At the RPBE//rev-vdW-DF2 level, the elementary step SiH3Cl* → SiH2Cl* + H* over the silicon-terminated (021) facet of C49-phase TiSi2 (axis convention a < c < b) (remark: the saddle has no imaginary mode on a rigid slab; the reactant is unbound in this method, so this means little) shows an E_a from the adsorbed reactant of 0.23 eV.
According to r2SCAN, shear displacement of 1/2[1-10] across the (111) slip plane in indium antimonide (InSb) (space group F-43m) (in the shuffle set, under 3% compressive strain along the plane's normal, counting the work against that constant stress) (remark: not checked against measurements) has an unstable SFE with out-of-plane relaxation only of 730 mJ/m², a normalized displacement at the GSFE curve maximum, with atoms relaxed only normal to the fault plane of 0.5 and an ideal shear strength (atoms relaxed only normal to the slip plane) of 5.46 GPa.
At the scalar-relativistic r2SCAN level, an isolated pair of neutral Sn and Cs atoms (lowest electronic state found, head-on collision, by centre-of-mass energy) (remark: not checked against measurements) shows a minimum interatomic separation R_min in a collision at 1 eV of 2.472 angstrom, a minimum interatomic separation R_min in a collision at 3 eV of 2.259 angstrom, a minimum interatomic separation R_min in a collision at 10 eV of 1.950 angstrom, a minimum interatomic separation R_min in a collision at 30 eV of 1.640 angstrom, a minimum interatomic separation R_min in a collision at 100 eV of 1.294 angstrom and a minimum interatomic separation R_min in a collision at 300 eV of 1.014 angstrom.
At the HSE06 level, Au_{i} in diamond cubic silicon (space group Fd-3m) (net spin 1 μB at charge 0 and 0 μB at charge -1, in a metastable form at charge -1) (remark: one charge is never the lowest (negative U); such values missed their lab check) shows an E_rel (q = 0, from the q = -1 geometry) of 0.01 eV, a Huang–Rhys factor S for relaxation in charge state 0 from the geometry of charge state -1 of 0.23, an effective phonon energy ħΩ in charge state 0, along the 0/-1 configuration coordinate of 34 meV, an E_rel (q = -1, from the q = 0 geometry) of 0.01 eV, a Huang–Rhys factor S for relaxation in charge state -1 from the geometry of charge state 0 of 0.22 and an effective phonon energy ħΩ in charge state -1, along the 0/-1 configuration coordinate of 33 meV.